Simulation summary

low-density amorphous InGaZnO4 (5.24 g/cm³), O atom (bonded to 2 Ga and 1 Zn; 2.56 Å from the defect) at an O vacancy holding one H (charge -1; as H on metal; the missing O was bonded to 1 Ga and 2 Zn; nearest metals Zn at 1.3 Å, Zn at 1.6 Å, Ga at 1.7 Å, In at 3.1 Å and Zn at 3.5 Å) / LAK on r²SCAN geometries (remark: such values missed their lab check; a learned potential made the glass; metals trap two of the electrons, and in HSE06 such forms are almost never as stable as charge +1) / quadrupole coupling C_Q of ¹⁷O 5.04 MHz